crystal; space group; system; functional; computed largest E_g near the Fermi energy [eV]; computed energy of the lowest unoccupied state relative to the highest occupied state [eV]
Co3Si7; Im-3m; Ge_Si defect (4-fold site), 3.57% Ge; hybrid DFT (HSE06); 0.407; 0.407
RbKAuP; Ama2; Au_K^{×} defect, 32-atom cell; DFT-PBEsol; 0.951; 0.951
ZrNbO4F; P2221; -; r²SCAN0; 5.805; 5.805
thallium tin trichloride (TlSnCl3); R-3; -; HISS; 4.535; 4.535